Calculations on Ti replacing Al next to Li replacing Al in wurtzite AlN (charge +1, spin 1, about C1 symmetry, nucleus: Al with 4 N at 1.87 to 1.90 Å, 3.18 Å from the atom with the most spin) with DD-PBE0 on HSE06 geometries (remark: the ground state is unsure) yield a quadrupole coupling constant C_Q(²⁷Al) of 4.49 MHz and a local spin population from Voronoi analysis of -0.001 electrons. With PBEsol on HSE06 geometries, we obtain for a Rh interstitial defect in sapphire (Al₂O₃) (charge +1, spin 1, about S6 symmetry, nucleus: Al with 6 O at 1.82 to 2.09 Å and 1 Rh at 2.24 Å, 2.24 Å from the atom with the most spin, mean of 2 alike) a quadrupole coupling constant C_Q(²⁷Al) of -6.22 MHz and a local spin population from Voronoi analysis of -0.008 electrons.